Compound & Symmetry & System & Theory & Remark & Result \\
\hline
ZrO$_{2}$:(Zn,W) in the polar Pca2₁ phase, on 3.12% and 3.12% of cation sites respectively & - & unstressed, one Zr$_{30}$ZnWO$_{64}$ SQS, +P to −P along the lowest unconstrained path located, 32 f.u. switched & HSE06 on r2SCAN+rVV10 geometries & - & calculated energy band gap (at the transition state) 4.49 eV \\
aluminum arsenide (AlAs) & F-43m, no. 216 & relaxed shear on the (111) plane in the [11-2] direction at a fixed hydrostatic pressure of −2 GPa, stress and strain measured from equilibrium at that pressure & HSE06 on r2SCAN geometries & not checked against measurements; a rough estimate, from a coarse k-mesh; another distortion may set in much earlier & ideal shear strength (estimated at the r2SCAN peak strain) 7.09 GPa \\
wurtzite GaN & P63mc & As on N's site next to Fe on Ga's site, charge +2, spin 5/2, about Cs symmetry, nucleus: N with 1 Fe at 1.91 Å and 3 Ga at 1.95 to 1.99 Å, 1.91 Å from the atom with the most spin, mean of 2 alike & HSE06 & a state with opposed spins is lower; not HSE06's ground state & nitrogen-14 hyperfine interaction tensor eigenvalue closest to zero 2.61 MHz; intermediate-magnitude principal value of the ¹⁴N hyperfine tensor 3.05 MHz; principal ¹⁴N hyperfine coupling constant of largest magnitude 4.48 MHz; part of the ¹⁴N hyperfine constant a$_{iso}$ due to core-electron spin polarization -1.55 MHz \\
4H-silicon carbide & - & substitutional nickel on the silicon site (Ni$_\text{Si}$), 4H, Si(h) site, charge state -2, 2 unpaired electrons, free-carrier scattering neglected, defect concentration 1×10²⁰ cm⁻³ & HSE06 (partly with r2SCAN force constants) + T-matrix and Boltzmann transport & the same calculation in r2SCAN missed its lab check on dopants that give free carriers; leaves out scattering by the defect's spin or reorientation; from a small supercell, whose images affect the defect strongly & average phonon-defect scattering rate at 2 THz due to the mass difference only 0.093 ns⁻¹; average phonon-defect scattering rate at 3 THz due to the mass difference only 0.55 ns⁻¹; average phonon-defect scattering rate at 4 THz due to the mass difference only 2.2 ns⁻¹; average phonon-defect scattering rate at 6 THz due to the mass difference only 29 ns⁻¹; average phonon-defect scattering rate at 8 THz due to the mass difference only 110 ns⁻¹; average phonon-defect scattering rate at 12 THz due to the mass difference only 48 ns⁻¹ \\
amorphous In-Ga mixed oxide with a molar In-to-Ga ratio of 1:5 & - & Ga atom (bonded to 5 O at 1.82 to 2.15 Å), pristine structure from quench run 4 & r2SCAN with semicore states & such values missed their lab check; a learned potential made the glass & ⁷¹Ga quadrupole coupling constant (C_Q) -28.2 MHz \\
O on N's site with added H near the interface of Si3N4 on the polar faces of GaN & - & interface 1 (Si$_{3}$N$_{4}$ on Ga-polar GaN(0001)), 1.4 Å into the GaN & TASK & one site in one model; its depth differs with its charge; the same calculation in HSE06 missed its lab check & (+2/0) charge transition level above the VBM of GaN 2.19 eV \\
the transition state for diffusion of B into the Cu(100) surface & - & 1.7 B atoms/nm², between its most stable site up to 2.15 Å deep and that 2.15 to 4.3 Å deep & rev-vdW-DF2 & a whole plane shifted sideways, so it may depend on the slab's size & maximum host-atom displacement 0.82 angstrom; host-lattice distortion energy E$_{dist}$ 1.32 eV \\
Si2N2O & Cmc21 & Cu on Si's site, net spin 4 μB at charge +1 and 3 μB at charge 0 & HSE06 & such barriers missed their lab check, and real ones can be far lower & classical hole capture barrier at charge 0 from the configuration coordinate diagram 0.01 eV; Marcus hole-capture barrier, q = 0 0.01 eV \\
the product complex of the gas-phase protolysis Hf(N(CH3)2)3Cp + HCOOH → Hf(N(CH3)2)2(HCOO)Cp + HN(CH3)2 & - & singlet & PW6B95-D3(BJ)//ωB97X-D3(BJ) & not checked against measurements & H$_{rel}$ (298 K, separated reactants as zero) -153.2 kJ/mol \\
amorphous silicon oxycarbide with 9% C and without H, containing one interstitial Ni atom & - & in charge state +1, mean value across supercells & HSE06 on r2SCAN geometries & not checked against measurements; the glass is a bond-switching model & overall barrier to travel 10 Å from the most stable position 1.20 eV \\
Si(100)-2×1 with the dangling bond of every dimer atom saturated by one Cl & - & etch step (*O)(*Si)(*SiCl)SiCl + Cl2(g) → (*O)(*SiCl)SiCl2 + *SiCl (Cl2 breaking the Si-Si back bond; O inserted in one of its back bonds), 1.18 nm² surface cell & r2SCAN+rVV10 & - & ZPE correction to ΔE$_{rxn}$ (product relative to separated reactants) 0.05 eV \\
dissociative attachment process e + TaCl$_{4}$(NiPr$_{2}$) → Cl + TaCl$_{3}$(NiPr$_{2}$)⁻ in the gas phase & - & - & B2GP-PLYP-D3(BJ)//ωB97X-D3(BJ) & not checked against measurements; a ground state's spin is unsure & reaction threshold energy from thermochemistry at 0 K 2.82 eV \\
reaction Hf(CH3)Cp2* → HfCp2* + CH3* on Hf/N-terminated HfN(100) & - & - & r2SCAN+rVV10//rev-vdW-DF2 & this method puts whole depositions too far uphill & reaction energy relative to isolated adsorbed species, without coadsorbate interactions -0.29 eV \\
a free-standing (001) film of 6 cation layers cut from monoclinic (P21/c) ZrO2 & - & 2×1 cell, bare, doped with 1 Ce for Zr per 54 Å² cell, dopants in the second cation layer & one-shot HSE06 on r2SCAN+rVV10 orbitals and geometries & the same calculation in r2SCAN+rVV10 missed its lab check & segregation energy of Ce from the film's middle, negative if favorable -0.365 eV per Ce \\
α-cristobalite SiO2(101) with 4.9 single silanols per nm² & - & C atom (bonded to 3 H and Al; one of 4 alike) of intact adsorbed [AlMe2Cl]2, coverage 0.61 per nm² & r2SCAN ΔSCF on r2SCAN+rVV10 geometries & not checked against measurements; partly dissociated, with a bond stretched by over 18% & core-level C 1s binding-energy shift (relative to C bonded to 3 H and Al in gaseous [AlMe2Cl]2) -0.70 eV; initial-state part of the C 1s shift (relative to C bonded to 3 H and Al in gaseous [AlMe2Cl]2) -0.23 eV; final-state (screening) part of the C 1s shift (relative to C bonded to 3 H and Al in gaseous [AlMe2Cl]2) -0.47 eV \\
adsorbed Al(CH$_{3}$)$_{3}$Cl on Al/Ru-terminated RuAl(110) & - & - & optB88-vdW//rev-vdW-DF2 & the same calculation in rev-vdW-DF2 missed its lab check; some starts fell apart, so it may be short-lived & formation energy w.r.t. Al(s) + CH$_{4}$(g) + HCl(g) + H$_{2}$(g) -0.61 eV \\